Ga4Al2PAs5 (R3), Ge substituting for P, 1 in 4 by HSE06 → calculated maximum gap around the Fermi energy 1.533 eV, calculated occupied-unoccupied gap 0.000 eV
tetragonal MgAuZn2 (I-4m2, No. 119) by PBEsol → c13 84.45 GPa, c33 115.2 GPa, c44 42.10 GPa, Poisson's ratio (Hill) 0.370, polycrystalline P-wave velocity 3.713 km/s, vt (polycrystal) 1.689 km/s
MgScZr, (100) film, about 8 Å thick by PBEsol → workfunction 3.2 eV
Ta2MoS5Se (Cm), sheet, 1 layer by rVV10 → cleavage energy 0.5 J/m²
monoclinic WSeTe (C2/m, No. 12) by r2SCAN+rVV10 → average volume per atom 24 Å^3/atom
tetragonal YInV2O8 (I-4m2, No. 119), (1 0 0) surface, 3.5 Å film by r²SCAN → E_vac − E_VBM 7.5 eV
delafossite CuFeO2 (R-3m), Mn substituting for Fe, 1 in 7 by PBEsol+SOC → electronic DOS in a window of about ±0.4 eV centered on the Fermi energy 0.665 states/eV per atom, total magnetic moment per cell 30.04 μB, largest single-site spin moment (m_max) 3.754 μB, maximum magnitude of the site-projected orbital moment 0.036 μB
Ti2RhSi2 (P4/mbm), (100) surface, 9.1 Å film by r2SCAN+SOC → electronic DOS in a window of about ±0.2 eV centered on the Fermi energy 0.525 states/eV per atom
trigonal MgHf2Ni4Al (P-3m1, No. 164), (10-10) surface, 10.7 Å film by r²SCAN → electronic DOS in a window of about ±0.2 eV centered on the Fermi energy 0.550 states/eV per atom
triclinic ZnAs2F12 (P-1, No. 2), Br on the F site (site 6 of 6), 1 in 36 by rVV10 → calculated maximum gap around the Fermi energy 1.649 eV, calculated occupied-unoccupied gap 1.649 eV
ZrTiSb2 (P21), (001) surface, 11.0 Å film by r2SCAN+SOC → workfunction 3.9 eV
tetragonal CaPdPtGe2 (I-4m2, No. 119), (1 0 0) surface, 6.4 Å film by r²SCAN → electronic DOS in a window of about ±0.2 eV centered on the Fermi energy 0.378 states/eV per atom
hexagonal Ba3Sb2P (P-62m, No. 189) by PBEsol+D3 (remark: doubtful: it includes the strain energy of another functional's geometry) → enthalpy of formation -1.0 eV/atom
GdBiS3 (Cm) by MACE-MPA-0 (machine-learned potential) → isotropic shear modulus μ (Hill approximation) 10.70 GPa, Hill-averaged Young's modulus 28.39 GPa, frequency of the highest optical mode at Γ in the computed cell 303.6 1/cm, Poisson's ratio (Hill) 0.326, polycrystalline P-wave velocity 2.860 km/s, vt (polycrystal) 1.453 km/s
monoclinic CaZnP (C2/m, No. 12), (1 1 0) surface, 14.9 Å film by r²SCAN → workfunction 3.8 eV
trigonal InAuNiSn (P3m1, No. 156), neutral missing Sn atom (site 3 of 3), 36-atom cell by PBEsol → electronic DOS in a window of about ±0.4 eV centered on the Fermi energy 0.474 states/eV per atom